First-principles data

binary-encounter-Bethe (BEB) theory on G0W0 levels//ωB97X-D3(BJ) gives gaseous VO(OiPr) (name: isopropoxooxovanadium) (remark: not checked against measurements) a ⟨σ_ion v⟩ for Maxwellian electrons at kT_e = 2 eV of 4.2e-16 m³/s, a ⟨σ_ion v⟩ for Maxwellian electrons at kT_e = 3 eV of 3.3e-15 m³/s, a ⟨σ_ion v⟩ for Maxwellian electrons at kT_e = 5 eV of 2.1e-14 m³/s and a ⟨σ_ion v⟩ for Maxwellian electrons at kT_e = 10 eV of 1.1e-13 m³/s. binary-encounter-Bethe (BEB) theory on G0W0 levels//ωB97X-D3(BJ) predicts that gaseous GaFCl (name: chlorofluorogallium) (remark: not checked against measurements) has a ⟨σ_ion v⟩ for Maxwellian electrons at kT_e = 2 eV of 1.3e-16 m³/s, a ⟨σ_ion v⟩ for Maxwellian electrons at kT_e = 3 eV of 1.2e-15 m³/s, a ⟨σ_ion v⟩ for Maxwellian electrons at kT_e = 5 eV of 8.7e-15 m³/s and a ⟨σ_ion v⟩ for Maxwellian electrons at kT_e = 10 eV of 4.7e-14 m³/s. binary-encounter-Bethe (BEB) theory on G0W0 levels//ωB97X-D3(BJ) predicts that gaseous Ti(C5Me5)H3 (name: trihydrido(pentamethylcyclopentadienyl)titanium) (remark: not checked against measurements) has a ⟨σ_ion v⟩ for Maxwellian electrons at kT_e = 2 eV of 1.1e-15 m³/s, a ⟨σ_ion v⟩ for Maxwellian electrons at kT_e = 3 eV of 7.8e-15 m³/s, a ⟨σ_ion v⟩ for Maxwellian electrons at kT_e = 5 eV of 4.7e-14 m³/s and a ⟨σ_ion v⟩ for Maxwellian electrons at kT_e = 10 eV of 2.3e-13 m³/s. binary-encounter-Bethe (BEB) theory on G0W0 levels//ωB97X-D3(BJ) gives gaseous YCl2(NEt2) (name: dichloro(diethylamido)yttrium) (remark: not checked against measurements) a ⟨σ_ion v⟩ for Maxwellian electrons at kT_e = 2 eV of 7.7e-16 m³/s, a ⟨σ_ion v⟩ for Maxwellian electrons at kT_e = 3 eV of 5.9e-15 m³/s, a ⟨σ_ion v⟩ for Maxwellian electrons at kT_e = 5 eV of 3.7e-14 m³/s and a ⟨σ_ion v⟩ for Maxwellian electrons at kT_e = 10 eV of 1.9e-13 m³/s. binary-encounter-Bethe (BEB) theory on G0W0 levels//ωB97X-D3(BJ) gives gaseous CF4 (name: carbon tetrafluoride) (remark: not checked against measurements) a ⟨σ_ion v⟩ for Maxwellian electrons at kT_e = 2 eV of 5.9e-18 m³/s, a ⟨σ_ion v⟩ for Maxwellian electrons at kT_e = 3 eV of 1.4e-16 m³/s, a ⟨σ_ion v⟩ for Maxwellian electrons at kT_e = 5 eV of 2e-15 m³/s and a ⟨σ_ion v⟩ for Maxwellian electrons at kT_e = 10 eV of 2e-14 m³/s. binary-encounter-Bethe (BEB) theory on G0W0 levels//ωB97X-D3(BJ) gives gaseous W(SiMe3)F5 (name: pentafluoro(trimethylsilyl)tungsten) (remark: not checked against measurements) a ⟨σ_ion v⟩ for Maxwellian electrons at kT_e = 2 eV of 2.5e-16 m³/s, a ⟨σ_ion v⟩ for Maxwellian electrons at kT_e = 3 eV of 2.5e-15 m³/s, a ⟨σ_ion v⟩ for Maxwellian electrons at kT_e = 5 eV of 2e-14 m³/s and a ⟨σ_ion v⟩ for Maxwellian electrons at kT_e = 10 eV of 1.3e-13 m³/s. binary-encounter-Bethe (BEB) theory on G0W0 levels//ωB97X-D3(BJ) predicts that gaseous NbCl5(PMe3) (name: pentachloro(trimethylphosphine)niobium) (remark: not checked against measurements) has a ⟨σ_ion v⟩ for Maxwellian electrons at kT_e = 2 eV of 8.1e-16 m³/s, a ⟨σ_ion v⟩ for Maxwellian electrons at kT_e = 3 eV of 7.3e-15 m³/s, a ⟨σ_ion v⟩ for Maxwellian electrons at kT_e = 5 eV of 5e-14 m³/s and a ⟨σ_ion v⟩ for Maxwellian electrons at kT_e = 10 eV of 2.6e-13 m³/s. binary-encounter-Bethe (BEB) theory on G0W0 levels//ωB97X-D3(BJ) gives gaseous MoSCl (name: chlorosulfidomolybdenum) (remark: not checked against measurements) a ⟨σ_ion v⟩ for Maxwellian electrons at kT_e = 2 eV of 5.4e-16 m³/s, a ⟨σ_ion v⟩ for Maxwellian electrons at kT_e = 3 eV of 4e-15 m³/s, a ⟨σ_ion v⟩ for Maxwellian electrons at kT_e = 5 eV of 2.3e-14 m³/s and a ⟨σ_ion v⟩ for Maxwellian electrons at kT_e = 10 eV of 1.1e-13 m³/s. binary-encounter-Bethe (BEB) theory on Hartree-Fock orbitals with an ωB97M-V threshold gives gaseous Cu(nacnac)(SMe2) (name: (dimethyl sulfide)(N,N'-dimethyl-2,4-pentanediiminato)copper) (remark: not checked against measurements) a ⟨σ_ion v⟩ for Maxwellian electrons at kT_e = 2 eV of 1.8e-15 m³/s, a ⟨σ_ion v⟩ for Maxwellian electrons at kT_e = 3 eV of 9.1e-15 m³/s, a ⟨σ_ion v⟩ for Maxwellian electrons at kT_e = 5 eV of 4.5e-14 m³/s and a ⟨σ_ion v⟩ for Maxwellian electrons at kT_e = 10 eV of 2.2e-13 m³/s. binary-encounter-Bethe (BEB) theory on G0W0 levels//ωB97X-D3(BJ) gives gaseous VO2Cl (name: chlorodioxovanadium) (remark: not checked against measurements) a ⟨σ_ion v⟩ for Maxwellian electrons at kT_e = 2 eV of 1.1e-16 m³/s, a ⟨σ_ion v⟩ for Maxwellian electrons at kT_e = 3 eV of 1.2e-15 m³/s, a ⟨σ_ion v⟩ for Maxwellian electrons at kT_e = 5 eV of 9.9e-15 m³/s and a ⟨σ_ion v⟩ for Maxwellian electrons at kT_e = 10 eV of 5.8e-14 m³/s. binary-encounter-Bethe (BEB) theory on G0W0 levels//ωB97X-D3(BJ) gives gaseous InCl2(OCH2CF3) (name: dichloro(2,2,2-trifluoroethoxo)indium) (remark: not checked against measurements) a ⟨σ_ion v⟩ for Maxwellian electrons at kT_e = 2 eV of 2.3e-16 m³/s, a ⟨σ_ion v⟩ for Maxwellian electrons at kT_e = 3 eV of 2.4e-15 m³/s, a ⟨σ_ion v⟩ for Maxwellian electrons at kT_e = 5 eV of 1.8e-14 m³/s and a ⟨σ_ion v⟩ for Maxwellian electrons at kT_e = 10 eV of 1.1e-13 m³/s. binary-encounter-Bethe (BEB) theory on Hartree-Fock orbitals with an ωB97M-V threshold gives gaseous NiCl(NH2) (name: amidochloronickel) (remark: not checked against measurements; its ionization threshold is unsure) a ⟨σ_ion v⟩ for Maxwellian electrons at kT_e = 2 eV of 1.8e-16 m³/s and a ⟨σ_ion v⟩ for Maxwellian electrons at kT_e = 3 eV of 1.6e-15 m³/s. binary-encounter-Bethe (BEB) theory on G0W0 levels//ωB97X-D3(BJ) predicts that gaseous SiF3(OAc) (name: (acetato)trifluorosilane) (remark: not checked against measurements) has a ⟨σ_ion v⟩ for Maxwellian electrons at kT_e = 2 eV of 5.8e-17 m³/s, a ⟨σ_ion v⟩ for Maxwellian electrons at kT_e = 3 eV of 7.8e-16 m³/s, a ⟨σ_ion v⟩ for Maxwellian electrons at kT_e = 5 eV of 7.8e-15 m³/s and a ⟨σ_ion v⟩ for Maxwellian electrons at kT_e = 10 eV of 5.8e-14 m³/s. binary-encounter-Bethe (BEB) theory on G0W0 levels//ωB97X-D3(BJ) gives gaseous CrF5 (name: chromium pentafluoride) (remark: not checked against measurements) a ⟨σ_ion v⟩ for Maxwellian electrons at kT_e = 2 eV of 2e-17 m³/s, a ⟨σ_ion v⟩ for Maxwellian electrons at kT_e = 3 eV of 3.6e-16 m³/s, a ⟨σ_ion v⟩ for Maxwellian electrons at kT_e = 5 eV of 4.4e-15 m³/s and a ⟨σ_ion v⟩ for Maxwellian electrons at kT_e = 10 eV of 3.6e-14 m³/s. binary-encounter-Bethe (BEB) theory on G0W0 levels//ωB97X-D3(BJ) gives gaseous PCl2(NEtMe) (name: dichloro(ethylmethylamino)phosphine) (remark: not checked against measurements) a ⟨σ_ion v⟩ for Maxwellian electrons at kT_e = 2 eV of 5e-16 m³/s, a ⟨σ_ion v⟩ for Maxwellian electrons at kT_e = 3 eV of 4.2e-15 m³/s, a ⟨σ_ion v⟩ for Maxwellian electrons at kT_e = 5 eV of 2.8e-14 m³/s and a ⟨σ_ion v⟩ for Maxwellian electrons at kT_e = 10 eV of 1.5e-13 m³/s. binary-encounter-Bethe (BEB) theory on G0W0 levels//ωB97X-D3(BJ) gives gaseous LaCl2(NCO) (name: dichloro(isocyanato)lanthanum) (remark: not checked against measurements) a ⟨σ_ion v⟩ for Maxwellian electrons at kT_e = 2 eV of 3.6e-16 m³/s, a ⟨σ_ion v⟩ for Maxwellian electrons at kT_e = 3 eV of 3.4e-15 m³/s, a ⟨σ_ion v⟩ for Maxwellian electrons at kT_e = 5 eV of 2.3e-14 m³/s and a ⟨σ_ion v⟩ for Maxwellian electrons at kT_e = 10 eV of 1.2e-13 m³/s. binary-encounter-Bethe (BEB) theory on G0W0 levels//ωB97X-D3(BJ) predicts that gaseous P(NEt2)2(OH) (name: bis(diethylamino)(hydroxy)phosphine) (remark: not checked against measurements) has a ⟨σ_ion v⟩ for Maxwellian electrons at kT_e = 2 eV of 1.1e-15 m³/s, a ⟨σ_ion v⟩ for Maxwellian electrons at kT_e = 3 eV of 7.8e-15 m³/s, a ⟨σ_ion v⟩ for Maxwellian electrons at kT_e = 5 eV of 4.7e-14 m³/s and a ⟨σ_ion v⟩ for Maxwellian electrons at kT_e = 10 eV of 2.4e-13 m³/s. binary-encounter-Bethe (BEB) theory on G0W0 levels//ωB97X-D3(BJ) predicts that gaseous SeH(NEt2) (name: (diethylamido)hydridoselenium) (remark: not checked against measurements) has a ⟨σ_ion v⟩ for Maxwellian electrons at kT_e = 2 eV of 6.7e-16 m³/s, a ⟨σ_ion v⟩ for Maxwellian electrons at kT_e = 3 eV of 4.8e-15 m³/s, a ⟨σ_ion v⟩ for Maxwellian electrons at kT_e = 5 eV of 2.9e-14 m³/s and a ⟨σ_ion v⟩ for Maxwellian electrons at kT_e = 10 eV of 1.4e-13 m³/s. binary-encounter-Bethe (BEB) theory on G0W0 levels//ωB97X-D3(BJ) gives gaseous Ta(NtBu)Br3 (name: tribromo(tert-butylimido)tantalum) (remark: not checked against measurements) a ⟨σ_ion v⟩ for Maxwellian electrons at kT_e = 2 eV of 8e-16 m³/s, a ⟨σ_ion v⟩ for Maxwellian electrons at kT_e = 3 eV of 6.9e-15 m³/s, a ⟨σ_ion v⟩ for Maxwellian electrons at kT_e = 5 eV of 4.6e-14 m³/s and a ⟨σ_ion v⟩ for Maxwellian electrons at kT_e = 10 eV of 2.3e-13 m³/s. binary-encounter-Bethe (BEB) theory on G0W0 levels//ωB97X-D3(BJ) gives gaseous IrO2H2 (name: dihydridodioxoiridium) (remark: not checked against measurements) a ⟨σ_ion v⟩ for Maxwellian electrons at kT_e = 2 eV of 1.4e-16 m³/s, a ⟨σ_ion v⟩ for Maxwellian electrons at kT_e = 3 eV of 1.3e-15 m³/s, a ⟨σ_ion v⟩ for Maxwellian electrons at kT_e = 5 eV of 9.8e-15 m³/s and a ⟨σ_ion v⟩ for Maxwellian electrons at kT_e = 10 eV of 5.6e-14 m³/s. binary-encounter-Bethe (BEB) theory on G0W0 levels//ωB97X-D3(BJ) gives gaseous MoF2Cl3 (name: trichlorodifluoromolybdenum) (remark: not checked against measurements) a ⟨σ_ion v⟩ for Maxwellian electrons at kT_e = 2 eV of 2.5e-16 m³/s, a ⟨σ_ion v⟩ for Maxwellian electrons at kT_e = 3 eV of 2.5e-15 m³/s, a ⟨σ_ion v⟩ for Maxwellian electrons at kT_e = 5 eV of 1.9e-14 m³/s and a ⟨σ_ion v⟩ for Maxwellian electrons at kT_e = 10 eV of 1.1e-13 m³/s. binary-encounter-Bethe (BEB) theory on G0W0 levels//ωB97X-D3(BJ) gives gaseous WF5(OSiMe3) (name: pentafluoro(trimethylsiloxo)tungsten) (remark: not checked against measurements) a ⟨σ_ion v⟩ for Maxwellian electrons at kT_e = 2 eV of 1.5e-16 m³/s, a ⟨σ_ion v⟩ for Maxwellian electrons at kT_e = 3 eV of 1.9e-15 m³/s, a ⟨σ_ion v⟩ for Maxwellian electrons at kT_e = 5 eV of 1.8e-14 m³/s and a ⟨σ_ion v⟩ for Maxwellian electrons at kT_e = 10 eV of 1.2e-13 m³/s. binary-encounter-Bethe (BEB) theory on G0W0 levels//ωB97X-D3(BJ) predicts that gaseous Ga(EtCp)Me (name: (ethylcyclopentadienyl)(methyl)gallium) (remark: not checked against measurements) has a ⟨σ_ion v⟩ for Maxwellian electrons at kT_e = 2 eV of 1.4e-15 m³/s, a ⟨σ_ion v⟩ for Maxwellian electrons at kT_e = 3 eV of 8e-15 m³/s, a ⟨σ_ion v⟩ for Maxwellian electrons at kT_e = 5 eV of 4.2e-14 m³/s and a ⟨σ_ion v⟩ for Maxwellian electrons at kT_e = 10 eV of 1.9e-13 m³/s. binary-encounter-Bethe (BEB) theory on G0W0 levels//ωB97X-D3(BJ) predicts that gaseous ZnMe(StBu) (name: (tert-butanethiolato)(methyl)zinc) (remark: not checked against measurements) has a ⟨σ_ion v⟩ for Maxwellian electrons at kT_e = 2 eV of 7.4e-16 m³/s, a ⟨σ_ion v⟩ for Maxwellian electrons at kT_e = 3 eV of 5.3e-15 m³/s, a ⟨σ_ion v⟩ for Maxwellian electrons at kT_e = 5 eV of 3.2e-14 m³/s and a ⟨σ_ion v⟩ for Maxwellian electrons at kT_e = 10 eV of 1.6e-13 m³/s. binary-encounter-Bethe (BEB) theory on G0W0 levels//ωB97X-D3(BJ) gives gaseous Ni(NH2)2 (name: diamidonickel) (remark: not checked against measurements) a ⟨σ_ion v⟩ for Maxwellian electrons at kT_e = 2 eV of 3.9e-16 m³/s, a ⟨σ_ion v⟩ for Maxwellian electrons at kT_e = 3 eV of 2.7e-15 m³/s, a ⟨σ_ion v⟩ for Maxwellian electrons at kT_e = 5 eV of 1.5e-14 m³/s and a ⟨σ_ion v⟩ for Maxwellian electrons at kT_e = 10 eV of 6.9e-14 m³/s. binary-encounter-Bethe (BEB) theory on Hartree-Fock orbitals with an ωB97M-V threshold predicts that gaseous pyrimidine (remark: not checked against measurements) has a ⟨σ_ion v⟩ for Maxwellian electrons at kT_e = 2 eV of 2.5e-16 m³/s. binary-encounter-Bethe (BEB) theory on Hartree-Fock orbitals with an ωB97M-V threshold gives gaseous CrO2Et2 (name: diethyldioxochromium) (remark: not checked against measurements; its ionization threshold is unsure) a ⟨σ_ion v⟩ for Maxwellian electrons at kT_e = 2 eV of 1.7e-16 m³/s, a ⟨σ_ion v⟩ for Maxwellian electrons at kT_e = 3 eV of 1.8e-15 m³/s, a ⟨σ_ion v⟩ for Maxwellian electrons at kT_e = 5 eV of 1.5e-14 m³/s and a ⟨σ_ion v⟩ for Maxwellian electrons at kT_e = 10 eV of 9.1e-14 m³/s. binary-encounter-Bethe (BEB) theory on G0W0 levels//ωB97X-D3(BJ) predicts that gaseous SiH3(dmp) (name: (3-dimethylaminopropyl)silane) (remark: not checked against measurements) has a ⟨σ_ion v⟩ for Maxwellian electrons at kT_e = 2 eV of 5.3e-16 m³/s, a ⟨σ_ion v⟩ for Maxwellian electrons at kT_e = 3 eV of 4.3e-15 m³/s, a ⟨σ_ion v⟩ for Maxwellian electrons at kT_e = 5 eV of 2.9e-14 m³/s and a ⟨σ_ion v⟩ for Maxwellian electrons at kT_e = 10 eV of 1.5e-13 m³/s. binary-encounter-Bethe (BEB) theory on G0W0 levels//ωB97X-D3(BJ) predicts that gaseous SiH3(nBu) (name: butylsilane) (remark: not checked against measurements) has a ⟨σ_ion v⟩ for Maxwellian electrons at kT_e = 2 eV of 2.6e-16 m³/s, a ⟨σ_ion v⟩ for Maxwellian electrons at kT_e = 3 eV of 2.6e-15 m³/s, a ⟨σ_ion v⟩ for Maxwellian electrons at kT_e = 5 eV of 2e-14 m³/s and a ⟨σ_ion v⟩ for Maxwellian electrons at kT_e = 10 eV of 1.1e-13 m³/s. binary-encounter-Bethe (BEB) theory on G0W0 levels//ωB97X-D3(BJ) gives gaseous PbCl2 (name: lead dichloride) (remark: not checked against measurements; too low, as an outer core shell is left out) a ⟨σ_ion v⟩ for Maxwellian electrons at kT_e = 2 eV of 3.6e-16 m³/s, a ⟨σ_ion v⟩ for Maxwellian electrons at kT_e = 3 eV of 3.1e-15 m³/s, a ⟨σ_ion v⟩ for Maxwellian electrons at kT_e = 5 eV of 2e-14 m³/s and a ⟨σ_ion v⟩ for Maxwellian electrons at kT_e = 10 eV of 9.4e-14 m³/s. binary-encounter-Bethe (BEB) theory on G0W0 levels//ωB97X-D3(BJ) predicts that gaseous Zr(OMe)4(OMe2) (name: (dimethyl ether)tetramethoxozirconium) (remark: not checked against measurements) has a ⟨σ_ion v⟩ for Maxwellian electrons at kT_e = 2 eV of 7.8e-16 m³/s, a ⟨σ_ion v⟩ for Maxwellian electrons at kT_e = 3 eV of 6.3e-15 m³/s, a ⟨σ_ion v⟩ for Maxwellian electrons at kT_e = 5 eV of 4.1e-14 m³/s and a ⟨σ_ion v⟩ for Maxwellian electrons at kT_e = 10 eV of 2.2e-13 m³/s. binary-encounter-Bethe (BEB) theory on G0W0 levels//ωB97X-D3(BJ) predicts that gaseous SnCl3(OiPr) (name: trichloro(isopropoxo)tin) (remark: not checked against measurements) has a ⟨σ_ion v⟩ for Maxwellian electrons at kT_e = 2 eV of 3.3e-16 m³/s, a ⟨σ_ion v⟩ for Maxwellian electrons at kT_e = 3 eV of 3.5e-15 m³/s, a ⟨σ_ion v⟩ for Maxwellian electrons at kT_e = 5 eV of 2.7e-14 m³/s and a ⟨σ_ion v⟩ for Maxwellian electrons at kT_e = 10 eV of 1.5e-13 m³/s.